{"formula": "Cs2I4Te", "sg": "I4/mmm", "xc": "PBEsol", "average volume per atom [Å^3/atom]": 50.5}